intermetallic Sr2RhAuIn4 (Amm2); r2SCAN; formation energy from the elements -0.62 eV/atom
Er2CuB4O10 (P21/c); r2SCAN+U; formation energy from the elements -2.96 eV/atom
I3 N1 Nd2 (C2/m); r2SCAN+rVV10; formation energy from the elements -1.70 eV/atom
C3 Mn1 N3 Rb1 (P21/c); r2SCAN; formation energy from the elements -0.22 eV/atom
ruthenium zinc antimonide RuZnSb6 (C2/m); r2SCAN+rVV10; formation energy from the elements -0.04 eV/atom
Mg2PoS (I-42d); r2SCAN+rVV10; formation energy from the elements -1.15 eV/atom
Zn3Al5 (P4/mmm); r2SCAN; formation energy from the elements 0.02 eV/atom
silver bismuth fluoride Ag5Bi2F12 (C2/m); r2SCAN; formation energy from the elements -1.73 eV/atom
FrK3Te2 (Pmc21); r2SCAN+rVV10; formation energy from the elements -1.21 eV/atom
Ca2RhSnGe (C2/m); r2SCAN; formation energy from the elements -0.78 eV/atom
SrPd2Bi2 (P4/nmm); r2SCAN+rVV10; formation energy from the elements -0.63 eV/atom
Y2Au4ZnSi3 (P-4m2); r2SCAN; formation energy from the elements -0.62 eV/atom
barium neptunium hafnium oxide Ba3NpHf2O9 (P-3m1); r2SCAN; formation energy from the elements -3.56 eV/atom
intermetallic MnCuAu (I4mm); r2SCAN; formation energy from the elements -0.19 eV/atom
NaBaTaSe4 (P21/m); r2SCAN+rVV10; formation energy from the elements -1.42 eV/atom
La3 O14 Sb3 Zn2 (R-3m); r2SCAN; formation energy from the elements -2.42 eV/atom
platinum germanide Pt3Ge4 (R-3m); r2SCAN; formation energy from the elements -0.37 eV/atom
Y3CTe (Cmcm); r2SCAN; formation energy from the elements -0.91 eV/atom
lanthanum ruthenium silicide La2RuSi (Amm2); r2SCAN; formation energy from the elements -0.57 eV/atom
magnesium rhodium carbide Mg2Rh6C (Fm-3m); r2SCAN; formation energy from the elements -0.29 eV/atom
Cl3 I3 Ti2 (Amm2); r2SCAN+U+rVV10; formation energy from the elements -1.37 eV/atom
zirconium iron germanide ZrFeGe2 (Pbam); r2SCAN; formation energy from the elements -0.48 eV/atom
intermetallic MnPdCuGa (F-43m); r2SCAN; formation energy from the elements -0.35 eV/atom
half-Heusler ScAuSn (F-43m); r2SCAN; formation energy from the elements -0.85 eV/atom
intermetallic AcMg2Ag (Cmcm); r2SCAN; formation energy from the elements -0.23 eV/atom
RaGdFe2O5 (P4/mmm); r2SCAN+U; formation energy from the elements -2.52 eV/atom
cesium thallium indium fluoride Cs2TlIn3F12 (R-3m); r2SCAN; formation energy from the elements -2.80 eV/atom
intermetallic LaY2In (I-4m2); r2SCAN; formation energy from the elements -0.31 eV/atom
Y3Pd5 (Cmcm); r2SCAN; formation energy from the elements -0.93 eV/atom
B1 Ba1 F6 In1 (P1); r2SCAN; formation energy from the elements -3.22 eV/atom
Mn2CuZn12 (Pmmm); r2SCAN; formation energy from the elements 0.00 eV/atom
intermetallic CaAg4In (F-43m); r2SCAN; formation energy from the elements -0.23 eV/atom